Simulation summary

crystal  case  theory  remark  log10 of the backward rate constant in s⁻¹ (300 °C, per site at unit coverages)
reaction Mo(PhEt)2* + O* → Mo(cyclo[C(CHCH3)CHCHCHCHCH])(PhEt)* + OH* on Mo(321)  PhEt: ethylbenzene  harmonic transition-state theory on optB88-vdW//rev-vdW-DF2  the same calculation in rev-vdW-DF2 missed its lab check on barriers; close to its periodic image, so may depend on the cell's size; the barrier may be too low, as DFT didn't follow the whole path  2.7